| crystal | space group | case | method | E(ε) − E(0) [meV atom⁻¹] | direction-averaged in-plane stress σ_ip (positive for tension) [GPa] |
|---|---|---|---|---|---|
| ordered Mg0.5Cd0.5Se | R3m, no. 160 | +0.5% biaxial strain in the (10-10) plane | DFT (r2SCAN) | 0.312 | 0.359 |